DFT results

[AFQMC on cohesion (with the RPA's size correction)] ZnSiN2 in I-42d: cohesive energy by AFQMC = 4.93 eV per atom, share of the cohesive energy that comes from correlation = 41 %
[AFQMC on cohesion (with the RPA's size correction)] SrCa2O3 in P-3m1: cohesive energy by AFQMC = 5.38 eV per atom, share of the cohesive energy that comes from correlation = 34 %
[AFQMC on cohesion (with the RPA's size correction)] Rb2TeS4 in No. 12: cohesive energy by AFQMC = 3.01 eV per atom, share of the cohesive energy that comes from correlation = 55 %
[AFQMC on cohesion (with the RPA's size correction)] GeTe in No. 62: cohesive energy by AFQMC = 3.169 eV per atom, share of the cohesive energy that comes from correlation = 63 % [observed: GeTe (R3m): cohesive energy 589 kJ/mol (heats of formation)]
[AFQMC on cohesion (with the RPA's size correction)] Sc4C3 in No. 220: cohesive energy by AFQMC = 6.06 eV per atom, share of the cohesive energy that comes from correlation = 40 %
[AFQMC on cohesion (with the RPA's size correction)] NaCs2Sb in No. 63: cohesive energy by AFQMC = 1.85 eV per atom, share of the cohesive energy that comes from correlation = 57 %
[AFQMC on cohesion (with the RPA's size correction)] BiTlSe2 in No. 166: cohesive energy by AFQMC = 3.05 eV per atom, share of the cohesive energy that comes from correlation = 68.3 %
[AFQMC on cohesion (with the RPA's size correction)] Ba2KIO6 in No. 225: cohesive energy by AFQMC = 4.23 eV per atom, share of the cohesive energy that comes from correlation = 51 %
[AFQMC on cohesion (with the RPA's size correction)] BaMgO2 in P3121: cohesive energy by AFQMC = 5.081 eV per atom, share of the cohesive energy that comes from correlation = 35 %